At the GGA-PBE level, Pd₂CoCuIn₈ (P422) shows a density of 8.529 g/cm³, a mean distance to the nearest neighbour of 2.773 Å, a lattice constant a of 6.626 Å, a lattice constant c of 5.560 Å, a mean distance from Cu to its 10 nearest neighbours of 2.870 Å and a mean distance from Co to its 10 nearest neighbours of 2.773 Å.

According to PET-OMat-S (machine-learned potential), IrNi₂Au (Pmmm) has a bulk modulus of 192 GPa.

According to GGA-PBE, the (101̄0) face of Zr₃Ru₃VSi₂ (P6̄2m) (17.2 Å film) has a mean distance to the nearest neighbour of 2.595 Å, a distance between the film's outermost nuclei of 16.13 Å and a shortest distance between two atoms of 2.483 Å.

According to PBE+D3(BJ), a nanosheet of ordered In₀.₂₅Ga₀.₇₅Se (P2₁/m) (2 layers) has an ionization potential of 5.57 eV.

According to GGA-PBEsol, Ti₃Ta₂Nb₃C₄ (P3m1) has a lattice constant a of 3.069 Å and a lattice constant c of 19.59 Å.

According to GGA-PBEsol, In_Au in face-centered cubic Au (12.5% In) (remark: doubtful: the k-mesh, or the interpolation on it, may be too coarse) has a density of states within about 0.4 eV of the Fermi level of 0.296 states/eV per atom.

At the GGA-PBEsol level, a film, in (101̄0) orientation, of Pd₃PtTe₄ (about 7 Å thick, with Se for the outermost Te) shows a density of states within about 0.2 eV of the Fermi level of 0.661 states/eV per atom.

According to rVV10, W_Mo in MoNbTe₄ (P6̄m2) (1 in 4) has a substitution energy of 0.60 eV.